Computed values

Calculations on Au2Zn2Bi (space group I4/mmm) with r²SCAN yield a volume of 20 Å³/atom.
Calculations on K2SnSi6O15 (space group P-1) with r²SCAN + SOC yield a band gap E_g including spin-orbit coupling (r2SCAN) of 5.17 eV.
Calculations on Al2 Fe1 Ir2 Ni1 V2 (space group P-4m2, tetragonal) with r²SCAN yield an EFG tensor eigenvalue V_zz for V of -1.04 ×10²¹ V/m², a (V_xx − V_yy)/V_zz at the V site of 0.16, an unsigned quadrupole coupling constant (QCC) of V of 1.31 MHz, a highest V NQR frequency of 0.279 MHz, an EFG tensor eigenvalue V_zz for Fe of 1.44 ×10²¹ V/m² and a (V_xx − V_yy)/V_zz at the Fe site of 0.00.
With r²SCAN, we obtain for TmAgSe2 (space group P212121) a mean atoms-in-molecules (AIM) charge on Ag of 0.34 e, a mean atoms-in-molecules (AIM) charge on Tm of 1.92 e and a mean atoms-in-molecules (AIM) charge on Se of -1.13 e.